DFT results

Compound	Case	Theory	Remark	Closest Sb-Co separation at the solute atom [Å]	Closest Sb-Ti separation at the solute atom [Å]	Closest Sb-Si separation at the solute atom [Å]	Bader charge of the Sb solute [e]	Volume of the Voronoi polyhedron around the Sb solute [Å³]
substitution of Si by Sb at the coincidence interface formed by the Si-terminated (111) surface of CoSi2 and the (0001) surface of Ti	energetically most stable site, one solute per 0.86 nm², matched 7:12 in surface cells, 10.9° rotated, Ti at -2.2% and -2.2% strain	r2SCAN meta-GGA	an idealized interface, with no sites tried inside the Ti; the partner has distorted; the host has moments that may be an artifact; the interface was relaxed in a higher electronic state	2.46	2.66	3.00	-0.77	15.6